[GGA-PBE] GaAl3B2P6 (Cm): lattice parameter a = 13.71 Å, length of lattice vector b = 3.611 Å, lattice constant c = 8.767 Å
[r²SCAN+rVV10] rhombohedral ZrSn3O8 (R-3, no. 148) (remark: doubtful: the cell and its end members may not have kept one structure): alloy formation enthalpy from the Pa-3 parent compounds SnO2 and ZrO2 = 27.56 meV per atom
[r²SCAN0] trigonal SnSi5C6 (P3m1, no. 156), neutral C interstitial (C_i), simulation box of 36 atoms: theoretical largest energy gap near the Fermi level = 2.351 eV, theoretical electronic gap between occupied and empty levels = 2.351 eV, total magnetic moment per cell = 2 μ_B, max. atomic spin moment ms = 0.421 μ_B
[PBE+D3(BJ)] monoclinic Hf2TiSnS8 (Pm, no. 6), two-dimensional crystal, thickness 1 layer: formation energy per atom = -1.2 eV per atom
[GGA-PBE] rhombohedral Sc4Zr3O12 (R-3, no. 148): formation energy per atom = -3.4 eV per atom
[GGA-PBEsol] Cd3HgZnTe5 (Cm): conduction-band effective mass = 0.04 mₑ
[HSE06@PBE] orthorhombic MgSn3O4 (Amm2, no. 38): theoretical band gap = 1.5 eV
[LDA+U] monoclinic PdPt2Co3O6 (C2/m, no. 12): density of states N(E) averaged over approximately EF ± 0.4 eV = 0.171 states/eV per atom